DFT results

We ran DFT-LDA on tetragonal Y2Pd2In (P4/mbm) (remark: doubtful) and found that its density of states N(E) averaged over approximately EF ± 0.2 eV is 0.494 states/eV per atom.

When a (100) film of WB (about 10 Å thick, with Mo for the outermost W) is calculated with HSE06 hybrid DFT, the density of states N(E) averaged over approximately EF ± 0.2 eV is 0.344 states/eV per atom.

When hexagonal La3Pt2CuIn3 (P-62m) is calculated with HISS, the density of states N(E) averaged over approximately EF ± 0.2 eV is 0.442 states/eV per atom.

When the (101) surface of tetragonal MoCo3Al2 (P4/mmm) (13.1 Å thin film) is calculated with BLYP, the density of states N(E) averaged over approximately EF ± 0.2 eV is 0.676 states/eV per atom.

We ran DFT (PBEsol) on the (11-20) surface of rhombohedral SrAg2Zn (R-3m) (4.5 Å thin film) and found that its density of states N(E) averaged over approximately EF ± 0.2 eV is 0.290 states/eV per atom.

When the (110) surface of tetragonal ordered Hf0.6Zr0.4C (I4/mmm) (4.6 Å thin film) is calculated with r2SCAN meta-GGA, the density of states N(E) averaged over approximately EF ± 0.2 eV is 0.089 states/eV per atom.

When the (001) surface of orthorhombic YGeBi (Cmcm) (10.4 Å thin film) is calculated with HSE06 hybrid DFT, the density of states N(E) averaged over approximately EF ± 0.2 eV is 0.366 states/eV per atom.

When rhombohedral Zr2WVC4 (R3m) is calculated with r2SCAN+SOC, the density of states N(E) averaged over approximately EF ± 0.2 eV is 0.359 states/eV per atom.

We ran r2SCAN meta-GGA on the (11-20) surface of TaTi2SiC4 (P3m1) (6.5 Å film) and found that its density of states N(E) averaged over approximately EF ± 0.2 eV is 0.264 states/eV per atom.

When the (100) surface of Sc5S2 (C2/c) (14.5 Å film) is calculated with HSE06 hybrid DFT, the density of states N(E) averaged over approximately EF ± 0.2 eV is 0.699 states/eV per atom.

We ran r2SCAN+rVV10 on the (100) surface of orthorhombic CuGe2P3 (Imm2) (7.6 Å thin film) and found that its density of states N(E) averaged over approximately EF ± 0.2 eV is 0.149 states/eV per atom.

We ran HSE06 hybrid DFT on the (100) surface of tetragonal VRh4Pt4 (I4/mmm) (8.1 Å thin film) and found that its density of states N(E) averaged over approximately EF ± 0.2 eV is 0.596 states/eV per atom.

We ran HSE06 hybrid DFT on the (110) surface of HfZrAuAg (P4mm) (9.8 Å film) and found that its density of states N(E) averaged over approximately EF ± 0.2 eV is 0.519 states/eV per atom.

When a (100) film of AuIn3 (ca. 10 Å thick) is calculated with r2SCAN meta-GGA, the density of states N(E) averaged over approximately EF ± 0.2 eV is 0.451 states/eV per atom.

We ran r2SCAN+SOC on the (001) surface of tetragonal PdTeI (P4_2/mmc) (8.4 Å thin film) and found that its density of states N(E) averaged over approximately EF ± 0.2 eV is 0.518 states/eV per atom.

We ran r2SCAN+rVV10 on the (111) surface of cubic WAl (Fd-3m) (10.8 Å thin film) and found that its density of states N(E) averaged over approximately EF ± 0.2 eV is 0.463 states/eV per atom.